Calculated properties

Crystal; Symmetry; System; Method; Remark; Result
bare Cu(111); -; "reaction Ru(tmm)(CO)3 → Ru(tmm)(CO)2* + CO* (Ru(tmm)(CO)3 = tricarbonyl(trimethylenemethane)ruthenium) at a full inhibitor layer of butylphosphonic acid (bound by BuPO3H2 → PC4H10O3* + ½ H2; 5.4 per nm²), 1.48 nm² cell, gas at 10 Pa"; transition-state theory on optB88-vdW//r2SCAN+rVV10; "not checked against measurements; a higher saddle may lie on the way; a surface atom is drawn up, over an unknown barrier; an unconfirmed saddle; the inhibitors move aside, over an unknown barrier; with estimated vibrations"; log10 of the rate constant of the reaction from the adsorbed state in s⁻¹ (250 °C) -15.2
C; Fd-3m; Mo substitutional, defect charge -1, spin moment 1 μB, 1×10²⁰ defects per cm³, phonon-electron scattering not included; HSE06 (partly with r2SCAN force constants) + T-matrix and Boltzmann transport; "the same calculation in r2SCAN missed its lab check on dopants that give free carriers; leaves out scattering by the defect's spin or reorientation; rough, as its electronic state depends on the k-points; the force constants are rough"; "lattice thermal conductivity at 200 K 713 W/(m K); lattice thermal conductivity at 400 K 468 W/(m K); lattice thermal conductivity at 600 K 424 W/(m K)"
reaction 3 Ir(CH2CHCH2)(CO)3(g) + SiHCl3(g) + 5/2 H2(g) → Ir3Si(s) + 3 CH3CHCH2(g) + 9 CO(g) + 3 HCl(g); -; -; CCSD(T) with measured sublimation enthalpies and rev-vdW-DF2's formation energy of the solid; -; reaction enthalpy at 298 K 2.94 eV
bare Mo(110) surface; -; "Cl atom (in Cl4Ta; bonded to Ta, and to 2 Mo of the surface; one of 2 alike) of the adsorbed product of the step TaCl5 → TaCl4* + Cl*, areal coverage of 0.89 per square nanometer"; RPBE ΔSCF on r2SCAN+rVV10 geometries; "its lab check passed, but had no case like this; the product may have lower forms"; core-level Cl 2p3/2 binding energy (from the Fermi level, calibrated to one measured line) 199.24 eV
pristine Ru(0001); -; "reaction Ru(PhEt)(Et-chd) → Ru(PhEt)* + Et-chd* (Ru(PhEt)(Et-chd) = (1-ethyl-1,4-cyclohexadiene)(ethylbenzene)ruthenium) at a full inhibitor layer of butylphosphonic acid (bound by BuPO3H2 → PC4H10O3* + ½ H2; 5.7 per nm²), 1.57 nm² supercell, gas pressure 10 Pa"; transition-state theory on rev-vdW-DF2//r2SCAN+rVV10; "not checked against measurements; a surface atom is drawn up, over an unknown barrier; crowded by its periodic images; from a constrained structure, not a true saddle; its electronic state is in doubt; the final products' energy is unknown; the reference layer relaxed to a lower form; with estimated vibrations"; "log10 of the net rate per site in s⁻¹, ignoring competing reactions (150 °C) -81.1; log10 of the net rate per site in s⁻¹, ignoring competing reactions (250 °C) -65.6; log10 of the net rate per site in s⁻¹, ignoring competing reactions (350 °C) -55.1"
splitting of CCl(g) into atomic carbon and atomic chlorine; -; -; CCSD(T)//ωB97X-D3(BJ); not checked against measurements; bond dissociation energy at 0 K 4.07 eV
gaseous Ru(EtCp)Et⁻; -; doublet, anion of: ethyl(ethylcyclopentadienyl)ruthenium; ωB97M-V//ωB97X-D3(BJ); -; electronic energy of the quartet relative to the doublet 0.57 eV
InGaZnO4 with an amorphous structure; -; "O atom (bonded to 3 In; 3.42 Å from the defect) at an O vacancy holding one H (charge +1; as H on metal; the missing O was bonded to 3 In and 1 Zn; nearest metals Zn at 1.8 Å, In at 2.1 Å, In at 2.4 Å, In at 2.5 Å and Ga at 3.6 Å)"; DFT (r2SCAN); "not checked against measurements; a learned potential made the glass; without the cell's charged background, about 0.2 eV higher per unit of positive charge; with the core hole its sign may differ"; "initial-state O 1s binding-energy shift (relative to its element's mean in the defect-free film) -0.32 eV; initial-state O 1s binding-energy shift (relative to the same atom without the defect) 0.10 eV"